DFT results

SiO2(101) surface (α-cristobalite) bearing 4.9 OH/nm² as single silanols, reaction O-SiMe2(NMe2)* + H → O-SiMe(NMe2)(CH2)* + H2 (hydrogen abstraction by a radical; following O-H* + SiMe2(NMe2)2 → O-SiMe2(NMe2)* + HNMe2; the grafted Si is bonded to one O of the surface), A = 1.63 nm² per surface cell by HSE06-D3(BJ)//r2SCAN+rVV10 (remark: not checked against measurements) => E_a from the adsorbed state 0.42 eV, TS energy vs. separated reactants 0.36 eV, reverse reaction barrier relative to the adsorbed product state 0.40 eV, overall energy barrier including desorption (largest rise from any state to a later one) 0.42 eV
(111) surface of silicon with one Br atop every top-layer Si atom, etch step (*Si)3SiBr + HBr(g) → (*Si)2SiBr2 + *SiH (HBr breaking the Si-Si back bond), surface area of 1.15 nm² per cell by r2SCAN+rVV10 (remark: this method missed its lab check on barriers; a lower path may exist) => E_a from the adsorbed state 4.02 eV, E_TS relative to the separated reactants 3.83 eV, E_b,rev 1.41 eV, maximum energy climb along the reaction path, from any state to a later one 4.02 eV
clean Ge(001)-2×1, reaction SiH3Cl(g) → SiH2Cl* + H* (dissociative adsorption) at the two atoms of one dimer (bare Ge and bare Ge), 2.56 nm² cell by HSE06-D3(BJ)//r2SCAN+rVV10 (remark: r2SCAN+rVV10 missed its lab check on barriers) => E_a from the adsorbed state 0.47 eV, TS energy vs. separated reactants 0.01 eV, energy barrier of the reverse step 1.74 eV, overall barrier height, largest energy difference between any state and a later, higher one 0.47 eV
hydrogen-passivated (2×1) reconstruction of the germanium (001) surface, outside the reaction site, reaction Ge2H6(g) → GeH3* + GeH3* (dissociative adsorption; GeH3 goes to the Ge atom and GeH3 to the Si atom) at the two atoms of one dimer (bare Ge and bare Si), A = 2.56 nm² per surface cell by HSE06-D3(BJ)//r2SCAN+rVV10 with a ωB97M-V cluster correction (remark: r2SCAN+rVV10 missed its lab check on barriers) => E_a from the adsorbed state 1.02 eV, TS energy vs. separated reactants 0.30 eV, overall barrier height, largest energy difference between any state and a later, higher one 1.02 eV
hydroxylated (0001) surface of α-Al2O3 with a bridging OH density of 15.3 nm⁻², reaction O-H* + BCl3 → O-BCl2* + HCl (first ligand exchange), A = 1.37 nm² per surface cell by ωB97M-V//r2SCAN+rVV10 (remark: r2SCAN+rVV10 missed its lab check on barriers) => E_a from the adsorbed state 0.43 eV, TS energy vs. separated reactants -1.10 eV
β-Si3N4(0001) facet functionalized with F at 6.0/nm² and NH at 6.0/nm², ligand transfer F* + HCl → Cl* + HF, which hands Cl to a top Si atom (originally bonded to 3 N and 1 F), surface area of 1.50 nm² per cell by ωB97M-V//r2SCAN+rVV10 with a CCSD(T) cluster correction (remark: r2SCAN+rVV10 missed its lab check on barriers) => E_a from the adsorbed state 2.41 eV, E_TS relative to the separated reactants 2.15 eV, activation energy of the reverse reaction, measured from the adsorbed products 1.71 eV, overall barrier including desorption (largest rise from any state to a later one) 2.41 eV
F-covered Ru(0001) (1.0 F atoms per nm² on the terrace), etch step *RuO2 + *F → RuO2F(g) (the Ru is an adatom, and takes F from the terrace), surface area of 1.01 nm² per cell by r2SCAN+rVV10 (remark: not checked against measurements; a higher saddle may lie on the way; a structure isn't fully relaxed) => activation energy E_a 0.48 eV, activation energy of the reverse reaction, measured from the adsorbed products 0.67 eV
clean Rh(111), reaction aniline → C6H6N* + H* (by C-H scission), A = 0.99 nm² per cell by r2SCAN+rVV10 (remark: this method missed its lab check on barriers; r2SCAN+rVV10's magnetism here may be an artefact) => activation barrier relative to the adsorbed state 1.19 eV, apparent activation energy relative to the separated reactants -2.06 eV